DFT results

GaAs (F-43m) with a substitutional silicon concentration of 1.4×10²¹ cm⁻³ (6.25% of the arsenic sublattice), neutral dopants arranged periodically, fixed undoped r2SCAN cell, without spin-orbit interaction | TASK on r²SCAN geometries (remark: not checked against measurements) | Fermi level below the valence band edge: 0.337 eV | Fermi level below the conduction band edge: 1.893 eV